- AsIn6Sb5 in C2, V_{Sb} (q = 0) defect (site 2 of 5), 36 atoms per supercell, pure elements as reference: r2SCAN formation energy 2.53 eV
- AlMo5PtTi in Pmm2, Ti_{Al} (q = 0) defect, 32 atoms per supercell, pure elements as reference: r²SCAN+SOC (remark: doubtful: it includes the strain energy of another functional's geometry) formation energy 0.48 eV
- CdHg2S6Zn3 in P3m1, Cd_{i} (q = 0) defect, 48 atoms per supercell, pure elements as reference: rev-vdW-DF2 (remark: doubtful: it includes the strain energy of another functional's geometry) formation energy 0.99 eV
- Cd3S3SeZn in Amm2, S_{Se} (q = 0) defect, 32 atoms per supercell, pure elements as reference: HSE06 formation energy -0.20 eV
- AlBNP in Pmc21, neutral B-on-Al antisite, 64-atom cell, from the pure elements: HSE06 (remark: doubtful: it includes the strain energy of another functional's geometry) formation energy 2.00 eV
- Ge7Si2Sn3 in C2, V_{Ge} (q = 0) defect (site 3 of 6), 36 atoms per supercell, pure elements as reference: PET-OMAD-S (machine-learned potential) formation energy 2.14 eV
- VRuCoSi3 in R3m, neutral H interstitial, 24-atom cell, from the pure elements: HSE06 (remark: doubtful: it includes the strain energy of another functional's geometry) formation energy 0.21 eV
- VCuZn6 in P4/mmm, neutral Zn-on-V antisite, 32-atom cell, from the pure elements: HSE06 (remark: doubtful: it includes the strain energy of another functional's geometry) formation energy -0.51 eV
- AsAu2Ba2Sn in P-6m2, V_{As} (q = 0) defect, 24 atoms per supercell, pure elements as reference: r²SCAN+SOC (remark: doubtful: it includes the strain energy of another functional's geometry) formation energy 2.14 eV
- SnSi11 in C222, neutral Li interstitial, 48-atom cell, Si-rich: LAK (remark: doubtful: it includes the strain energy of another functional's geometry) formation energy 0.60 eV
- HfN5NbZr3 in R3m, V_{N} (q = 0) defect (site 4 of 5), 30 atoms per supercell, pure elements as reference: PBEsol formation energy 3.40 eV
- ZrTi2SnSe8 in C2/m, neutral Sn-on-Ti antisite, 36-atom cell, from the pure elements: HSE06+D3(BJ) (remark: doubtful: it includes the strain energy of another functional's geometry) formation energy 2.42 eV
- Al2Ga3N8Sc3 in P-4, Li_{i} (q = 0) defect, 32 atoms per supercell, pure elements as reference: r2SCAN formation energy 1.52 eV
- Ag2Cu7 in P-31m, V_{Cu} (q = 0) defect (next to 6 Ag and 6 Cu), 27-site supercell, μ_Ag at the Ag-rich limit: PBEsol formation energy 0.83 eV
- Y3PdZn3Ge2 in P31m, neutral Zn-on-Ge antisite, 54-atom cell, from the pure elements: LDA (remark: doubtful: it includes the strain energy of another functional's geometry) formation energy 1.42 eV
- In8S3Se3Te2 in Pm, In_{Te} (q = 0) defect (site 2 of 2), 32 atoms per supercell, pure elements as reference: r²SCAN+D4 (remark: doubtful: it includes the strain energy of another functional's geometry) formation energy 2.36 eV
- IrLa8Pt2Ru in P2/m, V_{Pt} (q = 0) defect, 24 atoms per supercell, pure elements as reference: PBEsol formation energy 2.46 eV
- K2NaInAs2 in C2/c, neutral K-on-In antisite, 24-atom cell, from the pure elements: PBEsol formation energy 2.19 eV
- InN6Sc4Y in Pm, V_{N} (q = 0) defect (next to 2 In, 3 Sc and 1 Y), 24 atoms per supercell, pure elements as reference: PBEsol formation energy 2.26 eV
- AlIn3NP3 in R3m, V_{P} (q = 0) defect (site 2 of 6), 48 atoms per supercell, pure elements as reference: r²SCAN+D3(BJ)-ATM formation energy 4.06 eV
- ScRhPtZn in F-43m, neutral Rh-on-Pt antisite, 32-atom cell, from the pure elements: SCAN+rVV10 (remark: doubtful: it includes the strain energy of another functional's geometry) formation energy 0.38 eV
- GeSi in R3, Ge_{Si} (q = 0) defect (next to 2 Ge and 2 Si), 32-site supercell, μ_Ge at the Ge-rich limit: PET-MAD-S 1.6 (machine-learned potential) formation energy 0.36 eV
- Cl8CrLi5 in Cmmm, V_{Cl} (q = 0) defect (next to 5 Li), 28 atoms per supercell, pure elements as reference: LDA formation energy 3.54 eV
- YAgS2 in P3m1, neutral Y-on-Ag antisite, 36-atom cell, from the pure elements: r2SCAN formation energy -1.08 eV
- AlAs2B in P1, V_{As} (q = 0) defect (site 1 of 6), 24 atoms per supercell, pure elements as reference: SevenNet-0 (machine-learned potential) formation energy 2.61 eV
- CaGa4Pd2Ru in R-3m, V_{Ca} (q = 0) defect, 32 atoms per supercell, pure elements as reference: PBEsol formation energy 3.00 eV
- CrMo2N4W in P-6m2, V_{Mo} (q = 0) defect, 32 atoms per supercell, pure elements as reference: BEEF-vdW (remark: doubtful: it includes the strain energy of another functional's geometry) formation energy -0.13 eV
- Hf4S2Se8Zr in P3m1, Zr_{i} (q = 0) defect, 45 atoms per supercell, pure elements as reference: rVV10 formation energy -0.86 eV
- AlCoTi in Cmcm, Ti_{Al} (q = 0) defect, 36 atoms per supercell, pure elements as reference: PBEsol formation energy 0.85 eV
- Sc3GaN4 in C2/m, neutral N vacancy (next to 1 Ga and 5 Sc), 32-atom cell, from the pure elements: r²SCAN+D3(BJ) formation energy 3.93 eV
- Cl6FeRbSc in P312, Rb_{i} (q = 0) defect, 27 atoms per supercell, pure elements as reference: r2SCAN formation energy -1.20 eV
- Ca2Ge3Pd4Si in P-4m2, Ge_{Ca} (q = 0) defect, 30 atoms per supercell, pure elements as reference: BEEF-vdW (remark: doubtful: it includes the strain energy of another functional's geometry) formation energy 2.90 eV